compound & symmetry & method & formation energy from the elements [eV per atom] \\
\hline
ordered In₀.₂₅Ga₀.₇₅S & #156 & r2SCAN+D3(BJ) & -0.78 \\